compound & system & functional & remark & initial-state Ga 1s binding-energy shift (relative to its element's mean in the defect-free film) [eV] & initial-state Ga 1s binding-energy shift (relative to the same atom without the defect) [eV] \\
\hline
amorphous Ga-Zn oxide (Ga:Zn = 5:1) & Ga atom (bonded to 4 O; 3.31 Å from the defect) at interstitial H (charge -1; as H on metal; nearest metals Ga at 1.5 Å, Zn at 2.0 Å, Ga at 3.0 Å, Ga at 3.3 Å and Ga at 3.3 Å) & r2SCAN & not checked against measurements; a learned potential made the glass; usually not the lowest form at this charge; includes a lasting rearrangement of the glass; without the cell's charged background, about 0.2 eV higher per unit of positive charge; with the core hole its sign may differ & 0.22 & 0.16 \\
amorphous ternary oxide containing indium and gallium in a mole ratio of 1 to 5 & Ga atom (bonded to 5 O; to 6 O without the defect; 2.77 Å from the defect) at an O vacancy holding two H (charge +2; as one H on metal and a hydroxyl; the missing O was bonded to 3 Ga; nearest metals Ga at 1.9 Å, Ga at 1.9 Å, Ga at 3.1 Å, Ga at 3.8 Å and Ga at 3.9 Å) & r2SCAN & not checked against measurements; a learned potential made the glass; without the cell's charged background, about 0.2 eV higher per unit of positive charge; with the core hole its sign may differ & 0.23 & 0.25 \\
a-Ga$_{2}$O$_{3}$ & Ga atom (bonded to 5 O; 3.24 Å from the defect) at an O vacancy (charge +2; the missing O was bonded to 3 Ga; nearest metals Ga at 1.8 Å, Ga at 2.5 Å, Ga at 2.5 Å, Ga at 2.5 Å and Ga at 3.1 Å) & r2SCAN & not checked against measurements; a learned potential made the glass; includes a lasting rearrangement of the glass; without the cell's charged background, about 0.2 eV higher per unit of positive charge; with the core hole its sign may differ & 0.08 & 0.12 \\